Calculated properties

| Formula | Symmetry | Method | Average Bader volume of Ba [Å³] | Average Bader volume of Zn [Å³] | Average Bader volume of In [Å³] | Average Bader volume of Sn [Å³] |
|---|---|---|---|---|---|---|
| tetragonal Ba2Zn4InSn3 | P-4m2, No. 115 | r2SCAN meta-GGA | 27.6 | 19.8 | 27.4 | 30.8 |